Calculated properties

We ran optB88-vdW on Cu$_4$ICl$_3$ (space group P-43m) ((111) plane strained biaxially by -3%) and found that its hole effective mass (harmonic mean over directions) is 0.697 m₀, its strain energy is 7.867 meV atom⁻¹ and its mean biaxial stress (tension positive) is -1.696 GPa.

When ZrHf$_3$S$_7$Se (space group Cm) (uniaxial [010] strain of +1.2%) is calculated with PBE+D3(BJ), the hole effective mass (harmonic mean over directions) is 0.395 m₀, the strain energy is 1.227 meV atom⁻¹ and the σ (uniaxial, tension positive) is 1.557 GPa.

When Cs3LuBr6 (space group Fm-3m) is calculated with r²SCAN (remark: doubtful), the hole effective mass (harmonic mean over directions) is 2.671 m₀.

When SnGe$_3$TeSe$_3$ (space group Pm) ((001) plane strained biaxially by +1.6%) is calculated with rVV10, the hole effective mass (harmonic mean over directions) is 0.466 m₀.

When Cd$_4$SeTe$_3$ (space group Cm) is calculated with mBJ, the hole effective mass (harmonic mean over directions) is 0.376 m₀.

We ran LDA on Zn$_2$CdTe$_3$ (space group P3m1) and found that its hole effective mass (harmonic mean over directions) is 0.183 m₀.

We ran WC on KBaF3 (space group Pm-3m) (remark: doubtful) and found that its hole effective mass (harmonic mean over directions) is 1.712 m₀.

When spinel cobalt rhodite ((001) plane strained biaxially by +1%) is calculated with PBEsol (remark: doubtful: the gap is so narrow that the bands may be inverted), the hole effective mass (harmonic mean over directions) is 1.149 m₀.